DFT results

Within PBE, LiCl (space group I4/mmm) is found to have a cell length a of 3.638 angstrom, a lattice constant c of 5.144 angstrom, a density ρ of 2.068 g/cm³, a nearest-neighbor distance averaged over all atoms of 2.572 angstrom and an average distance from Li to its 6 nearest neighbors of 2.572 angstrom. As measured, LiCl (rock-salt, Fm-3m) has a density of 2.07 g/cm³.

Within r2SCAN+rVV10, Cl incorporated on the S sublattice (next to 3 Re) in ReSnS$_4$ (space group P$\bar{6}$m2, #187) (1/16 substitution) (remark: doubtful: it includes the strain energy of another functional's geometry) is found to have a substitution energy E$_{sub}$ of 1.1 eV.

Within r2SCAN, ordered In0.75Al0.125Ga0.125Te (space group No. 38) is found to have an average distance from Al to its 4 nearest neighbors of 2.650 angstrom.

Within PBEsol+SOC, a film with its surfaces parallel to the (100) planes of AgAu$_5$ (approx. thickness: 14 Å, orientation: {111} (parent cubic basis)) is found to have a workfunction of 5.1 eV.

Within PBEsol, a (0001)-oriented surface of corundum-type gallium oxide (4.5 Å slab) is found to have a specific surface energy of 1.2 J m-2.

Within PBE, InScYN$_3$ (space group P3m1, #156) is found to have a Hill shear modulus of 95.21 GPa, an isotropic Young's modulus in the Voigt–Reuss–Hill (VRH) scheme of 240.5 GPa, a stiffness matrix element C11 of 327.1 GPa, a stiffness matrix element C12 of 102.5 GPa and a stiffness matrix element C13 of 84.41 GPa.

Within PBE, a (001)-oriented surface of lutetium tantalate (space group P2/c, #13) (5.2 Å slab) is found to have a conduction band minimum below the vacuum level of 3.4 eV.

A neutral Ta vacancy (next to 4 Ge, 2 Si and 6 Ta) in Ta2SiGe (space group Pmm2) (32-atom cell) was studied in LDA, where its average DOS within approximately ±0.4 eV of the Fermi level equals 0.522 states/eV per atom.

Within MACE-MPA-0 (machine-learned potential), I incorporated on the S sublattice (next to 4 Cd) in Hg$_2$Cd$_3$S$_3$Se$_2$ (space group R3m, #160) (1/12 substitution) is found to have a substitution energy E$_{sub}$ of 0.4 eV.

Neutral H at an interstitial site in TiHf$_3$O$_8$ (space group I$\bar{4}$2m, #121) (24-site supercell) was studied in PBEsol, where its maximum host-atom displacement equals 0.379 angstrom.

A (11$\bar{2}$0)-oriented surface of Cd$_2$Y (space group P6/mmm, #191) (9.9 Å slab) was studied in PBE, where its workfunction equals 4.0 eV.

Within LDA, MoTiSe$_4$ (space group P$\bar{6}$m2, #187) is found to have an average DOS within approximately ±0.4 eV of the Fermi level of 0.309 states/eV per atom.